At the r2SCAN meta-GGA level, Pd2BiSbAs2 in P21 shows a mean distance between the palladium site and the 6 closest atoms of 2.639 Å. According to rVV10, PdOF$_3$ in C2/m, monoclinic has a mean distance between the palladium site and the 6 closest atoms of 2.120 Å. According to r2SCAN meta-GGA, MgPd$_2$O$_3$ in C2/m, monoclinic has a mean distance between the palladium site and the 6 closest atoms of 2.314 Å.